a vacancy of Cl in free-standing monolayer ZrNCl (β) by rev-vdW-DF2 (remark: a shallow level, mostly set by the cell's size; depends on the cell's size; such values missed their lab check) => transition level above valence band (+1/0) 1.57 eV, transition level below conduction band (+1/0) 0.34 eV, transition level relative to the vacuum level (+1/0) -5.30 eV
monoclinic HfO2 [No. 14], Rh interstitial defect (Rh_i), M_tot = 0 μ_B at q = +1, M_tot = 1 μ_B at q = 0 by HSE06 (remark: one charge is never the lowest (negative U)) => transition level above valence band (+1/0) 4.49 eV, transition level below conduction band (+1/0) 1.23 eV
zinc-blende GaP [No. 216], Co interstitial defect (Co_i) by HSE06 (remark: a lower state may be missing; less sure for a partly filled d or f shell; this method missed its lab check) => transition level above valence band (+1/0) 1.85 eV, transition level below conduction band (+1/0) 0.41 eV
Pt_Mo point defect in suspended monolayer 2H-MoSe2 by HSE06 (remark: the defect holds the carrier little better than the perfect sheet does; such values missed their lab check) => transition level above valence band (-1/-2) 2.12 eV, transition level below conduction band (-1/-2) -0.14 eV, transition level relative to the vacuum level (-1/-2) -3.60 eV
4H-SiC [P63mc], Sr on C's site, on the 2a site with 4 Si neighbours at a mean 1.89 Å by HSE06 (remark: the host's gap may be too narrow) => transition level above valence band (+4/+3) 0.59 eV, transition level below conduction band (+4/+3) 2.55 eV
alpha-Si3N4 [P31c], Zr on Si's site, on the 6c site with 4 N neighbours at a mean 1.74 Å by DD-RSH-CAM (remark: less sure for a partly filled d or f shell) => transition level above valence band (0/-1) 5.62 eV, transition level below conduction band (0/-1) 1.63 eV
alpha-AlF3 [R-3c], Cr on Al's site by r²SCAN with HSE06 band edges (remark: less sure for a partly filled d or f shell; an unsure finite-size correction; the carriers may be the host's own; a charge may not be stable; the host's gap may be too narrow; this method missed its lab check) => transition level above valence band (+2/+1) 0.56 eV, transition level below conduction band (+2/+1) 9.96 eV
zinc-blende InP, indium–phosphorus divacancy (Va_In–Va_P), lowest-energy configuration for each charge state by HSE06 => transition level above valence band (+1/0) 0.29 eV, pressure coefficient of the transition level's height above the valence band (+1/0) -46 meV/GPa, pressure coefficient of the transition level's depth below the conduction band (+1/0) 134 meV/GPa
O_S substitution with a neighbouring V_S on the far side of free-standing 1L 2H-MoS2 by HSE06 (remark: a charge is only barely stable; such values missed their lab check) => transition level above valence band (+1/0) 0.07 eV, transition level below conduction band (+1/0) 2.15 eV, transition level relative to the vacuum level (+1/0) -6.31 eV
zinc-blende AsIn [No. 216], Sr incorporated on the In sublattice (Sr_In) by r²SCAN+rVV10 with HSE06 band edges (remark: spin-orbit coupling matters here, and is left out; this method missed its lab check) => transition level above valence band (0/-1) 0.29 eV, transition level below conduction band (0/-1) 0.13 eV
N5Ta3 [No. 63], Cl interstitial defect (Cl_i) by HSE06 (remark: a lower state may be missing; this method missed its lab check) => transition level above valence band (+1/-1) 0.93 eV, transition level below conduction band (+1/-1) 1.34 eV
N adatom defect in free-standing monolayer phosphorene by dielectric-dependent range-separated hybrid r²SCAN (remark: the same atoms are lower as another defect; such values missed their lab check) => transition level above valence band (+1/0) 0.69 eV, transition level below conduction band (+1/0) 1.46 eV, transition level relative to the vacuum level (+1/0) -5.07 eV, transition level above valence band (0/-1) 1.24 eV, transition level below conduction band (0/-1) 0.91 eV, transition level relative to the vacuum level (0/-1) -4.52 eV
N on O's site in amorphous In-Ga-Zn oxide (In:Ga:Zn = 1:3:2), at an O site originally bonded to Ga at 1.84 Å, Zn at 1.89 Å, In at 2.16 Å by r2SCAN (remark: a learned potential made the glass; not checked against measurements, and a related check on crystals missed; one site in one model; may include the glass's own relaxation) => transition level above valence band (+1/-1) 0.76 eV
N2OSi2 [No. 36], Co interstitial defect (Co_i) by r²SCAN with HSE06 band edges (remark: a lower state may be missing; less sure for a partly filled d or f shell; the host's gap may be too narrow) => transition level above valence band (-1/-2) 5.29 eV, transition level below conduction band (-1/-2) 1.33 eV
monoclinic ZrO2 [P21/c], interstitial Ru by HSE06 (remark: a lower state may be missing; less sure for a partly filled d or f shell; the host's gap may be too narrow; this method missed its lab check) => transition level above valence band (+4/+3) 1.19 eV, transition level below conduction band (+4/+3) 4.08 eV, transition level above valence band (+3/+2) 1.81 eV, transition level below conduction band (+3/+2) 3.45 eV, transition level above valence band (+2/+1) 2.93 eV, transition level below conduction band (+2/+1) 2.34 eV
Si-I, Zn–Li complex (Zn_Si–Li_i), lowest-energy configuration for each charge state by DD-r²SCAN => transition level above valence band (0/-1) 0.24 eV, pressure coefficient of the transition level's height above the valence band (0/-1) -5 meV/GPa, pressure coefficient of the transition level's depth below the conduction band (0/-1) -12 meV/GPa
C-type Dy2O3, Si incorporated on the O sublattice (Si_O) by DD-RSH-CAM (remark: the host's gap may be too wide; 4f levels left out) => transition level above valence band (+5/+4) 3.37 eV, transition level below conduction band (+5/+4) 3.37 eV, transition level above valence band (+4/+3) 4.09 eV, transition level below conduction band (+4/+3) 2.64 eV, transition level above valence band (0/-2) 5.81 eV, transition level below conduction band (0/-2) 0.92 eV
Mg_i in amorphous Al2SiO5, average of the lowest-energy sites of the cells by DD-PBE0 on r²SCAN geometries (remark: not checked against measurements; a learned potential made the glass; a charge between them is left out, as it didn't stay on the guest) => transition level above valence band (+2/0) 5.49 eV
C-type O3Y2, W interstitial defect (W_i) by HSE06 (remark: a lower state may be missing; spin-orbit coupling matters here, and is left out; less sure for a partly filled d or f shell; a charge may not be stable; the host's gap may be too narrow; this method missed its lab check) => transition level above valence band (+5/+4) 1.73 eV, transition level below conduction band (+5/+4) 3.92 eV, transition level above valence band (+3/+2) 3.28 eV, transition level below conduction band (+3/+2) 2.37 eV, transition level above valence band (+2/+1) 3.50 eV, transition level below conduction band (+2/+1) 2.15 eV
substrate-free 1L 2H-MoTe2 with one Na adatom by dielectric-dependent range-separated hybrid r²SCAN (remark: such values missed their lab check) => transition level above valence band (+1/0) 1.24 eV, transition level below conduction band (+1/0) 0.66 eV, transition level relative to the vacuum level (+1/0) -4.16 eV
AlSb [F-43m], Zr on Al's site by DD-RSH-CAM (remark: spin-orbit coupling matters here, and is left out; less sure for a partly filled d or f shell; this method missed its lab check) => transition level above valence band (+1/0) 0.83 eV, transition level below conduction band (+1/0) 0.96 eV, transition level above valence band (0/-1) 1.30 eV, transition level below conduction band (0/-1) 0.50 eV
substrate-free 1L 2H-WSe2 with one Al adatom by r²SCAN+rVV10 (remark: such values missed their lab check) => transition level above valence band (+1/0) 1.27 eV, transition level below conduction band (+1/0) 0.43 eV, transition level relative to the vacuum level (+1/0) -4.08 eV, transition level above valence band (0/-1) 1.96 eV, transition level below conduction band (0/-1) -0.26 eV, transition level relative to the vacuum level (0/-1) -3.38 eV
Se_Ge in a puckered GeSe single layer without substrate by dielectric-dependent range-separated hybrid r²SCAN (remark: the same atoms are lower as another defect; such values missed their lab check) => transition level above valence band (+1/0) 0.30 eV, transition level below conduction band (+1/0) 2.36 eV, transition level relative to the vacuum level (+1/0) -5.22 eV, transition level above valence band (0/-1) 1.28 eV, transition level below conduction band (0/-1) 1.38 eV, transition level relative to the vacuum level (0/-1) -4.24 eV
N_S in free-standing monolayer GaS by dielectric-dependent range-separated hybrid r²SCAN (remark: such values missed their lab check) => transition level above valence band (+1/0) 0.89 eV, transition level below conduction band (+1/0) 3.41 eV, transition level relative to the vacuum level (+1/0) -6.45 eV, transition level above valence band (0/-1) 1.99 eV, transition level below conduction band (0/-1) 2.30 eV, transition level relative to the vacuum level (0/-1) -5.34 eV